Tl3Ca2USe6 [C2/m, monoclinic] was studied in HSE06, where its calculated E_g equals 1.66 eV.